orthorhombic Cu1 Ga2 N4 Ta1 (Pmn21, no. 31) was studied in DD-r2SCANH with spin-orbit coupling, where its offset of the lowest direct gap above the band gap computed with DD-r²SCANH equals 0.46 eV.
Within DD-r2SCANH with spin-orbit coupling, AgGaOS (P21/c) is found to have an offset of the lowest direct gap above the band gap computed with DD-r²SCANH of 0.13 eV.
Within DD-r2SCANH, rhombohedral As1 Dy1 O1 Zn1 (R-3m, no. 166) (remark: 4f levels left out) is found to have an offset of the lowest direct gap above the band gap computed with DD-r²SCANH of 0.08 eV.
Within DD-r2SCANH with spin-orbit coupling, monoclinic Cd1 H1 P2 (P2/c, no. 13) is found to have an offset of the lowest direct gap above the band gap computed with DD-r²SCANH of 0.18 eV.
Within DD-r2SCANH with spin-orbit coupling, SeO2 (P42/mbc) is found to have an offset of the lowest direct gap above the band gap computed with DD-r²SCANH of 0.25 eV.
trigonal Cd1 Ga1 N1 O1 (P-3m1, no. 164) was studied in DD-r2SCANH with spin-orbit coupling, where its offset of the lowest direct gap above the band gap computed with DD-r²SCANH equals 0.10 eV.
Within DD-r2SCANH with spin-orbit coupling, cubic Na2WO4 is found to have an offset of the lowest direct gap above the band gap computed with DD-r²SCANH of 0.00 eV.
monoclinic Li3 Na1 O4 Rb4 (Cm, no. 8) was studied in DD-r2SCANH with spin-orbit coupling, where its offset of the lowest direct gap above the band gap computed with DD-r²SCANH equals 0.00 eV.